Simulation summary

## HfTe$_{5}$ (hafnium pentatelluride) (Cm), 2D sheet, 2 layers
r2SCAN+D3(BJ) results
cleavage energy E$_{cl}$: 0.33 J/m^2

## Sb$_{2}$Te$_{3}$ (antimony tritelluride) (P$\bar{3}$m1), 2D sheet, 1 layer
r2SCAN+D3(BJ) results
cleavage energy E$_{cl}$: 0.31 J/m^2

## GaGeSe (R$\bar{3}$m), 2D sheet, 2 layers
rVV10 results
cleavage energy E$_{cl}$: 0.34 J/m^2

## VSn$_{2}$PtS$_{8}$ (Cm), 2D sheet, 1 layer
r2SCAN+D3(BJ) results
cleavage energy E$_{cl}$: 0.32 J/m^2

## WMoS$_{3}$Se (Pmc2$_{1}$), 2D sheet, 1 layer
HSE06+D3 results
cleavage energy E$_{cl}$: 0.36 J/m^2

## Li$_{2}$SeI$_{6}$ (R$\bar{3}$), 2D sheet, 3 layers
r2SCAN+D3(BJ) results
cleavage energy E$_{cl}$: 0.23 J/m^2

## Al$_{2}$Se$_{3}$ (dialuminum triselenide) (P3m1), 2D sheet, 2 layers
rVV10 results
cleavage energy E$_{cl}$: 0.50 J/m^2

## CdI2-type silicon(IV) sulfide, 2D sheet, 3 layers
PET-OMat-S+D3(BJ) (machine-learned potential) results
cleavage energy E$_{cl}$: 0.34 J/m^2

## Po$_{3}$Bi$_{2}$ (R$\bar{3}$m), 2D sheet, 2 layers
r2SCAN+D3(BJ) results
cleavage energy E$_{cl}$: 0.41 J/m^2

## Y$_{2}$CI$_{2}$ (P$\bar{3}$m1), 2D sheet, 1 layer
r2SCAN+D3(BJ) results
cleavage energy E$_{cl}$: 0.27 J/m^2

## ScAlCl6 (R3), sheet, 1 layer
rev-vdW-DF2 results
cleavage energy E$_{cl}$: 0.19 J/m^2

## HfSbTe$_{4}$ (C2/m), 2D sheet, 2 layers
rVV10 results
cleavage energy E$_{cl}$: 0.45 J/m^2

## VOF$_{2}$ (vanadium(IV) oxyfluoride) (Imm2), 2D sheet, 1 layer
BEEF-vdW results
cleavage energy E$_{cl}$: 0.22 J/m^2

## In$_{7}$GaSe$_{5}$S$_{3}$ (Pm), 2D sheet, 2 layers
rVV10 results
cleavage energy E$_{cl}$: 0.33 J/m^2

## Hf$_{3}$S$_{2}$Se$_{3}$Te (Cm), 2D sheet, 2 layers
r2SCAN+D3(BJ) results
cleavage energy E$_{cl}$: 0.33 J/m^2

## CoSeBr (Pmmn), sheet, 1 layer
rVV10 results
cleavage energy E$_{cl}$: 0.37 J/m^2